Within HSE06 hybrid DFT, the calcium lead bromide Ca2PbBr6 (P-31m, No. 162) is found to have a calculated band gap E_g of 4.5 eV. Within SOGGA, a Li_Zn center (8-fold site) in ordered Pd2ZnSn0.5Ge0.5 (P4/mmm, No. 123) (1 in 8) (remark: doubtful: it includes the strain energy of another functional's geometry) is found to have an energy of substitution of -0.6 eV. The (001) facet of cadmium arsenide CdAs2 (P41212, No. 92) (15.4 Å film) was studied in PET-OMAD-S (machine-learned potential), where its E_surf equals 0.3 J m-2. A Zn_Ga center (site 2 of 8) in ordered GaP0.125As0.875 (Cm, No. 8) (1 in 16) was studied in rev-vdW-DF2, where its calculated widest gap in the density of states around E_F equals 0.415 eV and its calculated energy gap between occupied and unoccupied states equals 0.000 eV.